First-principles data

## BaCu2GeSe4 in I222, +1.5% biaxial strain in the (001) plane
PET-MAD-S 1.6+D3(BJ) (machine-learned potential) results
strain energy per atom: 2.649 meV per atom
average in-plane normal stress (+ tensile, − compressive): 1.111 GPa